Computed values

Formula & Space group & Case & Theory & Remark & Transverse speed of sound in a polycrystal [km/s] & Elastic Debye temperature [K] \\
\hline
Al4NPAs2 & P-4m2, No. 115 & - & PBEsol & - & 3.709 & 466.7 \\
Fe5Pt4Co & P4/mmm, No. 123 & - & r²SCAN & - & 2.547 & 357.0 \\
BeCu2SiS4 & Ama2 & - & PET-OMAD-S (machine-learned potential) & - & 3.291 & 431.9 \\
CoPtNi2Ag4 & I4mm, No. 107 & - & PBEsol & - & 2.076 & 287.9 \\
Ag2CdSnSTe3 & Cc, No. 9 & - & PBEsol & - & 1.519 & 163.5 \\
Ag7Cd & Fm-3m & on the lattice of Ag7In & r²SCAN & doubtful & 1.303 & 168.5 \\
NiSi2P3 & Cc & - & MACE-MPA-0 (machine-learned potential) & - & 3.333 & 431.2 \\
Al4P2AsSb & P3m1, No. 156 & - & r²SCAN & - & 3.604 & 418.5 \\
EuAgAl3 & I4mm, No. 107 & - & PBEsol & - & 2.602 & 316.2 \\
TiMnIrCu & P4_2/mmc, No. 131 & - & PBEsol & - & 2.794 & 394.3 \\
Zr3Hf2TiGe2P & Ama2 & - & MACE-MPA-0 (machine-learned potential) & - & 3.067 & 384.7 \\
MgIr2CoC & P4/mmm, No. 123 & - & PBEsol & - & 3.085 & 443.3 \\